First-principles data

Q: What does B3LYP-D4/C-PCM give for the Si(GeH3)(OH)2-GeH3 + CH3C(O)OOH reaction in water (Si-Ge bond oxidation, cluster model of SiGe) (explicit solvation by 3 extra waters, 1 molar etchant, oxidation in more than one elementary step) (remark: this method missed its lab check; ωB97M-V's barriers for Ge and SiGe are far above those from measured etch rates)?
A: The Gibbs free energy rise ΔG (25 °C, between the two barrier-defining points of ωB97M-V) is 68.0 kJ/mol.